Crystal  Symmetry  System  Theory  Remark  WF [eV]
PtNi₂(100) slab  C2/m  15.4 Å thin film  r²SCAN  -  4.57
Mg₂LaY₂(001) slab  Cmcm  5.5 Å thin film  HSE12s  -  3.32
Ti₂TaZn₆(10-10) slab  P6/mmm  12.6 Å thin film  optPBE-vdW  -  4.80
MgZrIrAl(110) slab  F-43m  6.8 Å thin film  r²SCAN  -  3.81
WMn₂Si(110) slab  Fm-3m  4.1 Å thin film  HSE  doubtful  4.85
Fe₂TlS₂(100) slab  I4/mmm  3.6 Å thin film  r²SCAN  -  4.61
Ge₂Te₃(11-20) slab  R-3m  10.1 Å thin film  mBEEF  -  5.17
Ir₃Rh(100) slab  I4/mmm  7.6 Å thin film  HSE  -  5.64
MgAg2TeSe4  Imma  (110) surface, 8.3 Å film  v2-sregTM  -  4.82
Ti₂Co(100) slab  I4/mcm  5.8 Å thin film  GGA-PBEsol  -  3.24
MgNb₂S₄(100) slab  Pnnm  11.5 Å thin film  r²SCAN  -  4.63
MoVS3Se  -  I substituting for S (site 2 of 3) in a sheet, 8.33% I  GGA-PBEsol  doubtful  5.84
rutile iridium oxide(100) slab  -  11.2 Å thin film  GGA-PBEsol  -  6.15
Mg₈AuAl₂(001) slab  Immm  7.1 Å thin film  HSE  -  3.99
Pt7Pd2  P-31m  (0001) surface, 20.3 Å film  HSE  -  5.85
NbPt₆Ni₂(001) slab  C2/m  11.5 Å thin film  r²SCAN+rVV10  -  5.29
BaPt₂Zn₂(100) slab  I4/mmm  10.8 Å thin film  GGA-PBEsol  -  3.50
Ba₂Sr₂Zn  -  slab cut parallel to the (001) plane, ~13 Å thick, indexed on the ordered crystal's axes, outermost Sr replaced by Eu  GGA-PBEsol  -  2.53
In₂Sn(001) slab  C2/m  13.0 Å thin film  GGA-PBEsol  -  4.17
ZrTiMn₄(10-10) slab  P-3m1  12.4 Å thin film  GGA-PBEsol  -  3.67
Mg4RhCu  I422  (100) surface, 6.3 Å film  WC  -  2.96
RhSn4  Ccce  (010) surface, 11.5 Å film  r²SCAN  -  4.44
PdIn  -  slab cut parallel to the (001) plane, ~10 Å thick, outermost In replaced by Sn  HSE12s  -  4.33
NiNbO₄(001) slab  C2/m  12.2 Å thin film  HSE  doubtful  6.96
PtPdNi₂(11-20) slab  R3m  5.3 Å thin film  HSE  -  4.56
SrCa₃Zn(010) slab  Cm  6.2 Å thin film  r²SCAN  -  2.79
ReOF₂  -  ultrathin sheet  optB88-vdW  -  7.20
YSc₂Te₄(001) slab  C2/m  19.2 Å thin film  GGA-PBEsol  -  4.75
TiWCr₂N₂(110) slab  P4mm  8.3 Å thin film  r²SCAN+rVV10  -  3.95
Ti3Mo2Pt  Cmmm  (010) surface, 6.6 Å film  r²SCAN  -  4.34
GeSSe  -  arsenic dopant on a selenium site in a sheet, 12.5% As doping  r²SCAN+D3(BJ)  doubtful  3.98
Ti₆CuGa₂(10-10) slab  P-62m  6.3 Å thin film  HSEsol  -  4.14